At the PBEsol level, Ni (space group Fm-3m) shows a net magnetic moment of 0.61 μB per atom. When it is measured, the saturation moment per atom is 0.61 μB (fcc, 298 K).

At the PBE level, NiPtCo2O4 (space group P2/m, No. 10) (remark: doubtful) shows a net magnetic moment of 0.05 μB per atom.

According to rev-vdW-DF2, H2FeO2 (space group P-3m1) has a net magnetic moment of 0.80 μB per atom.

According to MS2, BaMoP2O8 (space group C2/m) has a net magnetic moment of 0.17 μB per atom.

At the LDA level, V2AlB2 (space group Cmmm) shows a net magnetic moment of 0.00 μB per atom.

According to PBE, a two-dimensional crystal of CrGaS2Br2 (space group Pmm2, No. 25) (1 layer) has a net magnetic moment of 0.50 μB per atom.

According to WC, a L12 Ni3Fe(111) slab (8.2 Å film) has a net magnetic moment of 1.22 μB per atom.

At the LDA level, a LiFe6Ge4(0001) slab (space group R-3m, No. 166) (6.4 Å film) shows a net magnetic moment of 0.92 μB per atom.